DFT results

NbAs (I41md, tetragonal), free-standing 1.18 nm thick (001) film, thickness: 8 atomic layers, termination: asymmetric (Nb on top), adsorbate: O (ordered, top side only), coverage: 8.3 atoms/nm² | r²SCAN | Fermi-level DOS normalized per conductor atom: 0.274 states/(eV atom)
MoP (P-6m2), free-standing 0.76 nm diameter [0001] nanowire, 10 atoms per repeat, as Mo5P5 | r²SCAN (remark: magnetic here, unlike the bulk, perhaps spuriously; functionals differ widely on its moments; another spin state competes) | DOS at EF: 0.311 states/(eV atom)
TiAl (P4/mmm), antisite disorder, long-range order parameter 0.90, where 1 is ordered and 0 random | LDA on PBEsol geometries | DOS at EF: 0.87 states/(eV atom) | excess energy per atom over the defect-free crystal: 0.026 eV/atom
Nb (Im-3m, cubic), free-standing 0.47 nm thick (110) film, 2 ML thick | PBEsol on rescaled r²SCAN geometries | DOS at EF: 1.42 states/(eV atom)
TiSi2 (Fddd), free-standing 1.07 nm thick (001) film, with a the shortest axis and c the longest, 5 atomic layers | RPBE on rescaled r²SCAN geometries (remark: functionals differ widely on its moments) | DOS at EF: 0.501 states/(eV atom)
TaN (P-6m2, hexagonal), free-standing 1.78 nm thick (10-10) film, thickness: 14 atomic layers, surfaces: nonequivalent, top termination: Ta | PBEsol on rescaled r²SCAN geometries | DOS at EF: 0.279 states/(eV atom)
NiSi (Pnma), randomly placed Ge atoms on Si sites, 6.2 per 100 lattice sites, or 12% of the Si sites | LDA on PBEsol geometries | DOS at EF: 0.27 states/(eV atom)
Al (Fm-3m, cubic), free-standing 1.27 nm diameter [100] nanowire, 32 atoms per unit cell | r²SCAN | DOS at EF: 0.594 states/(eV atom)